DFT results

Formula	Case	Theory	Remark	Result
α-quartz SiO2(10-10) with 7.6 vicinal silanols per nm²	etch step (*O)3Si(OH) + HF(g) → (*O)3SiF + H2O(g) (HF replacing OH, with a neighbouring group of the surface as the proton's relay), 1.31 nm² cell	r2SCAN+rVV10	-	shift in the out-of-plane dipole per cell relative to the pre-step surface (positive toward vacuum, after reaction and loss of any volatile product) 0.06 e Å
amorphous Si3N4 with 4.3 NH2 and 4.3 NH per nm²	reaction N-H* + Ru(tmm)(CO)3 → N-Ru(CO)3(tmm·H)* (Ru(tmm)(CO)3 = tricarbonyl(trimethylenemethane)ruthenium) at a full inhibitor layer of benzenethiol (bound by PhSH + NH2* → C6H5S* + NH3; 3.4 per nm²), 1.16 nm² cell, gas at 10 Pa	transition-state theory on HSE06-D3(BJ)//r2SCAN+rVV10	not checked against measurements; from a constrained structure, not a true saddle; its edge-sharing tetrahedra may be unusually reactive; one patch of a glass that a learned potential made; the slab has a lower form; with estimated vibrations	log10(k/s⁻¹) from the adsorbed state at 250 °C -27.1